{"formula": "OH-terminated m-HfO2(-111) (terminal OH: 2.3 nm⁻², bridging OH: 2.3 nm⁻²)", "case": "C atom (in C7H9Ru; bonded to 3 H and C) of the adsorbed product of the step O-H* + Ru(EtCp)2 → O-Ru(EtCp)* + EtCpH, adsorbed at a surface density of 0.76 × 10¹⁴ per cm²", "xc": "PBEsol ΔSCF on r2SCAN+rVV10 geometries", "remark": "not checked against measurements; the product may have lower forms", "core-level C 1s binding-energy shift (relative to C bonded to 3 H and C in gaseous Ru(EtCp)2) [eV]": -0.51}
{"formula": "bare RuAl(110) surface", "case": "C atom (bonded to 3 H and C) of intact adsorbed BuSH, adsorbed at a surface density of 1.00 × 10¹⁴ per cm²", "xc": "r2SCAN ΔSCF on r2SCAN+rVV10 geometries", "remark": "not checked against measurements; at best metastable, as a reacted form is lower", "core-level C 1s binding-energy shift (relative to C bonded to 3 H and C in gaseous BuSH, after adding the adsorbate-free surface's work function) [eV]": -1.35, "initial-state part of the C 1s shift (relative to C bonded to 3 H and C in gaseous BuSH, after adding the adsorbate-free surface's work function) [eV]": 1.14, "final-state (screening) part of the C 1s shift (relative to C bonded to 3 H and C in gaseous BuSH, after adding the adsorbate-free surface's work function) [eV]": -2.49}
{"formula": "bare Mo(110) surface", "case": "C atom (in C6H6N; bonded to H and 2 C, and to Mo of the surface; C-C 1.43 to 1.45 Å, C-surface Mo 2.39 Å) of the adsorbed product of the step aniline → NHPh* + H* (aniline dissociates at a bond to H), adsorbed at a surface density of 0.89 × 10¹⁴ per cm²", "xc": "r2SCAN ΔSCF on r2SCAN+rVV10 geometries", "remark": "not checked against measurements; the product may have lower forms", "core-level C 1s binding-energy shift (relative to C bonded to H and 2 C in gaseous aniline, 1.39 and 1.40 Å from its heavy neighbours, after adding the adsorbate-free surface's work function) [eV]": -0.71, "initial-state part of the C 1s shift (relative to C bonded to H and 2 C in gaseous aniline, 1.39 and 1.40 Å from its heavy neighbours, after adding the adsorbate-free surface's work function) [eV]": 2.13, "final-state (screening) part of the C 1s shift (relative to C bonded to H and 2 C in gaseous aniline, 1.39 and 1.40 Å from its heavy neighbours, after adding the adsorbate-free surface's work function) [eV]": -2.84}
{"formula": "clean β-Si3N4(0001) surface", "case": "C atom (in C9H24HfN3; bonded to 3 H, C and Hf) of the adsorbed product of the step Hf(NEtMe)4 → Hf(NEtMe)3* + NEtMe*, adsorbed at a surface density of 0.67 × 10¹⁴ per cm²", "xc": "r2SCAN ΔSCF on r2SCAN+rVV10 geometries", "remark": "not checked against measurements; the surface is metastable, as it has a lower form; the product may have lower forms", "core-level C 1s binding-energy shift (relative to C bonded to 3 H and C in gaseous Hf(NEtMe)4) [eV]": 1.52, "initial-state part of the C 1s shift (relative to C bonded to 3 H and C in gaseous Hf(NEtMe)4) [eV]": 2.92, "final-state (screening) part of the C 1s shift (relative to C bonded to 3 H and C in gaseous Hf(NEtMe)4) [eV]": -1.40}
{"formula": "clean C54-TiSi2(001)", "case": "C atom (bonded to 3 H and Si; one of 3 alike) of intact adsorbed SiMe3Cl, adsorbed at a surface density of 0.64 × 10¹⁴ per cm²", "xc": "r2SCAN ΔSCF on r2SCAN+rVV10 geometries", "remark": "not checked against measurements; the thin slab distorts; the surface is metastable, as it has a lower form; at best metastable, as a reacted form is lower; a charge-transfer final state, so the main line may lie higher", "core-level C 1s binding-energy shift (relative to C bonded to 3 H and Si in gaseous SiMe3Cl, after adding the adsorbate-free surface's work function) [eV]": -0.37, "final-state (screening) part of the C 1s shift (relative to C bonded to 3 H and Si in gaseous SiMe3Cl, after adding the adsorbate-free surface's work function) [eV]": -1.26}
{"formula": "clean amorphous InGaZnO4 surface", "case": "C atom (bonded to H, N and 2 C; one of 2 alike) of intact adsorbed SiH3(NiPr2), adsorbed at a surface density of 0.86 × 10¹⁴ per cm²", "xc": "PBEsol ΔSCF on r2SCAN+rVV10 geometries", "remark": "not checked against measurements; one small patch, and a learned potential made the glass; partly dissociated, with a bond stretched by over 18%; at best metastable, as a reacted form is lower; a bond of the surface opens", "core-level C 1s binding-energy shift (relative to C bonded to H, N and 2 C in gaseous SiH3(NiPr2)) [eV]": 0.57}
{"formula": "alpha-quartz silica", "sg": "P3_221", "case": "(S_O–C_O) defect complex, charge 0, atom: C with 1 S at 1.78 Å and 2 Si at 1.79 Å, part of the defect", "xc": "PBEsol ΔSCF on r2SCAN geometries", "remark": "such values missed their lab check; less sure, as charge may have moved towards the hole", "core-level C 1s binding-energy shift (relative to C on Si's site at charge 0) [eV]": -8.78}
{"formula": "ordered Hf0.5Zr0.5O2", "sg": "Pc", "case": "(N_O–C_O) defect complex, polar orthorhombic phase, Hf and Zr in alternate (001) planes, charge +3, on the O site with 2 Hf at 2.04 to 2.13 Å and 1 Zr at 2.17 Å and the O site with 2 Hf at 2.13 to 2.25 Å and 2 Zr at 2.13 to 2.26 Å, atom: C with 1 N at 1.31 Å, 1 O at 1.38 Å, 2 Hf at 2.32 to 2.57 Å and 1 Zr at 2.50 Å, part of the defect", "xc": "r2SCAN ΔSCF", "remark": "such values missed their lab check", "core-level C 1s binding-energy shift (relative to C on O's site at charge -2) [eV]": 7.60, "initial-state part of the C 1s shift (relative to C on O's site at charge -2) [eV]": 6.82, "final-state (screening) part of the C 1s shift (relative to C on O's site at charge -2) [eV]": 0.78}
{"formula": "clean (-111)-oriented monoclinic ZrO2 surface", "case": "C atom (in C4F4; bonded to 2 C and F) of reacted hexafluorobutadiene (split into C4F4 (on O and Zr) and 2 × F (on Zr)), adsorbed at a surface density of 0.75 × 10¹⁴ per cm²", "xc": "HSE06 ΔSCF on r2SCAN+rVV10 geometries", "remark": "not checked against measurements; other products may be lower", "core-level C 1s binding-energy shift (relative to C bonded to 2 C and F in gaseous C4F6) [eV]": -1.77}
{"formula": "bare (0001) surface of α-Al2O3", "case": "C atom (in C2H5; bonded to 3 H and C; one of 2 alike) of reacted AlEt3 (split into C2H5Al (on O) and 2 × C2H5 (on Al)), adsorbed at a surface density of 0.73 × 10¹⁴ per cm²", "xc": "PBEsol ΔSCF on r2SCAN+rVV10 geometries", "remark": "not checked against measurements; other products may be lower", "core-level C 1s binding-energy shift (relative to C bonded to 3 H and C in gaseous AlEt3) [eV]": -1.60}
{"formula": "bare Si(100) slab with p(2×2) dimer buckling", "case": "C atom (bonded to O and Co; one of 2 alike) of intact adsorbed CoCp(CO)2, adsorbed at a surface density of 0.85 × 10¹⁴ per cm²", "xc": "r2SCAN ΔSCF on r2SCAN+rVV10 geometries", "remark": "not checked against measurements; partly dissociated, with a bond stretched by over 18%; less sure, as electrons probably drifted into a level that the hole pulls down", "core-level C 1s binding-energy shift (relative to C bonded to O and Co in gaseous CoCp(CO)2) [eV]": -0.57, "final-state (screening) part of the C 1s shift (relative to C bonded to O and Co in gaseous CoCp(CO)2) [eV]": -1.83}
{"formula": "Ir(111), with a quarter layer of O in fcc hollows (2×2)", "case": "C atom (bonded to 3 H and C; one of 3 alike) of intact adsorbed AlEt3, coverage 0.98 per nm²", "xc": "RPBE ΔSCF on r2SCAN+rVV10 geometries", "remark": "not checked against measurements; at best metastable, as a reacted form is lower", "core-level C 1s binding-energy shift (relative to C bonded to 3 H and C in gaseous AlEt3, after adding the adsorbate-free surface's work function) [eV]": -1.46}
{"formula": "clean (010)-oriented NiSi surface (Pnma convention, b shorter than a and c)", "case": "C atom (bonded to O and Mo; one of 4 alike) of intact adsorbed Mo(CO)6, adsorbed at a surface density of 0.89 × 10¹⁴ per cm²", "xc": "RPBE ΔSCF on r2SCAN+rVV10 geometries", "remark": "not checked against measurements; the thin slab distorts; the surface is metastable, as it has a lower form; at best metastable, as a reacted form is lower; a bond of the surface opens", "core-level C 1s binding-energy shift (relative to C bonded to O and Mo in gaseous hexacarbonylmolybdenum, after adding the adsorbate-free surface's work function) [eV]": -2.56}
{"formula": "bare Rh(111)", "case": "C atom (in CH3In; bonded to 3 H and In) of reacted InMe3 (split into CH3In (on Rh) and 2 × CH3 (on Rh)), coverage 1.01 per nm²", "xc": "RPBE ΔSCF on r2SCAN+rVV10 geometries", "remark": "not checked against measurements; other products may be lower; a charge-transfer final state, so the main line may lie higher", "core-level C 1s binding-energy shift (relative to C bonded to 3 H and In in gaseous InMe3, after adding the adsorbate-free surface's work function) [eV]": -0.58}
{"formula": "SiO2 on polar 4H-SiC surfaces", "case": "C atom (bonded to 4 Si at 1.78 to 1.87 Å; 2.7 Å from the defect's centre; 1.6 Å into the 4H-SiC from the interface at the Si face (0001) of 4H-SiC) at interstitial H (charge -1; 0.6 Å into the amorphous SiO2 from the interface at the Si face (0001) of 4H-SiC) in a stack", "xc": "HSE06 ΔSCF", "remark": "atoms' shifts narrowly missed their lab check; one small model of the interface", "core-level C 1s binding-energy shift (relative to the mean line inside the 4H-SiC without the defect) [eV]": -1.30}
{"formula": "bare Cu(111) surface", "case": "C atom (bonded to H and 2 C, and to Cu of the surface; one of 2 alike) of intact adsorbed benzaldehyde, adsorbed at a surface density of 1.14 × 10¹⁴ per cm²", "xc": "RPBE ΔSCF on r2SCAN+rVV10 geometries", "remark": "not checked against measurements", "core-level C 1s binding-energy shift (relative to C bonded to H and 2 C in gaseous benzaldehyde, 1.38 and 1.39 Å from its heavy neighbours, after adding the adsorbate-free surface's work function) [eV]": -1.58}
{"formula": "Ru(0001) with 1 ML of H in fcc sites", "case": "C atom (in C7H20NSi, which has no bond to the surface; bonded to 2 H, C and N; one of 2 alike) of reacted SiMe3(NEt2) (turned into C7H20NSi (with H from the slab, with no bond to the surface)), adsorbed at a surface density of 0.99 × 10¹⁴ per cm²", "xc": "r2SCAN ΔSCF on r2SCAN+rVV10 geometries", "remark": "not checked against measurements; other products may be lower; the hole is probably overscreened in this small cell", "core-level C 1s binding-energy shift (relative to C bonded to 2 H, N and C in gaseous SiMe3(NEt2), after adding the adsorbate-free surface's work function) [eV]": 0.84, "final-state (screening) part of the C 1s shift (relative to C bonded to 2 H, N and C in gaseous SiMe3(NEt2), after adding the adsorbate-free surface's work function) [eV]": -1.87}
{"formula": "bare Co(0001) surface", "case": "C atom (in C5MoO5; bonded to O and Mo, and to Co of the surface) of reacted Mo(CO)6 (split into C5MoO5 (on Co) and CO (on Co)), adsorbed at a surface density of 1.19 × 10¹⁴ per cm²", "xc": "PBEsol ΔSCF on r2SCAN+rVV10 geometries", "remark": "not checked against measurements; other products may be lower", "core-level C 1s binding-energy shift (relative to C bonded to O and Mo in gaseous hexacarbonylmolybdenum, after adding the adsorbate-free surface's work function) [eV]": -2.63}
{"formula": "carbon", "sg": "Fd-3m", "case": "Sn_C center, charge 0, atom: C with 3 C at 1.50 Å and 1 Sn at 1.88 Å, 1.9 Å from the defect", "xc": "PBEsol ΔSCF on r2SCAN geometries", "remark": "such values missed their lab check", "core-level C 1s binding-energy shift (relative to the perfect crystal) [eV]": -1.40}